Calculated properties

Crystal; Space group; Case; Functional; Remark; Result
ZrAg2RbCsTe4; P2; P at the Te position (site 1 of 2), 1 in 16; HSE06; -; "theoretical largest eigenvalue gap in the neighborhood of the Fermi level 1.309 eV; theoretical HOMO-LUMO energy gap ΔEHL 0.672 eV; total spin magnetic moment of the cell 1 μB; largest local magnetic moment (spin contribution) 0.380 μB"
In5P2AsSb2; I-4m2; Pb at the In position (next to 2 P and 2 Sb), 1 in 25; HSE06; -; "theoretical largest eigenvalue gap in the neighborhood of the Fermi level 0.276 eV; theoretical HOMO-LUMO energy gap ΔEHL 0.000 eV"
KRb2OCl(110) surface; Cmcm; 3.9 Å film; HSE06; -; CBM depth below vacuum 0.9 eV
InNb4B2P(11-20) surface; P-6m2; 8.2 Å film; SG4; doubtful: it includes the strain energy of another functional's geometry; γ_surf 3.0 J m⁻²